Simulation summary

We ran r²SCAN on CoCu<sub>2</sub>In<sub>3</sub> [Cmmm, no. 65] and found that its theoretical density is 8.21 g/cm3, its decomposition energy (negative if stable) is 40 meV/atom, its cohesion energy is 3.31 eV/atom and its density of states at the Fermi level is 0.38 per eV per atom.

When Ti<sub>2</sub>Au<sub>2</sub>Zn [I4/mmm, no. 139] is calculated with r²SCAN, the theoretical density is 11.32 g/cm3, the decomposition energy (negative if stable) is 24 meV/atom, the cohesion energy is 3.94 eV/atom and the density of states at the Fermi level is 0.49 per eV per atom.

When AlGeAsO<sub>6</sub> [Pmn2<sub>1</sub>, no. 31] is calculated with r²SCAN, the theoretical density is 5.44 g/cm3, the decomposition energy (negative if stable) is 32 meV/atom and the cohesion energy is 5.07 eV/atom.

We ran r²SCAN on PmAl3 [P63/mmc] and found that its theoretical density is 4.53 g/cm3, its decomposition energy (negative if stable) is -36 meV/atom and its density of states at the Fermi level is 0.31 per eV per atom.

We ran r2SCAN+rVV10 on GaAlTe<sub>2</sub> [Cmc2<sub>1</sub>, no. 36] and found that its theoretical density is 4.69 g/cm3, its decomposition energy (negative if stable) is -4 meV/atom and its cohesion energy is 3.39 eV/atom.

We ran r²SCAN on BaIrO<sub>4</sub> [P-1, no. 2] and found that its theoretical density is 6.62 g/cm3, its decomposition energy (negative if stable) is 71 meV/atom and its cohesion energy is 5.00 eV/atom.

As measured, MgSiO3 (enstatite, Pbca) has a density of 3.209 g/cm³ (298 K, specific gravity). We ran r²SCAN on high-temperature clinoenstatite (MgSiO<sub>3</sub>) and found that its theoretical density is 3.10 g/cm3, its decomposition energy (negative if stable) is 7 meV/atom and its cohesion energy is 6.04 eV/atom.

When Li<sub>7</sub>Ho<sub>2</sub>Ir<sub>4</sub>B<sub>6</sub> [P4/mbm, no. 127] is calculated with PBEsol, the theoretical density is 8.84 g/cm3 and the density of states at the Fermi level is 0.38 per eV per atom.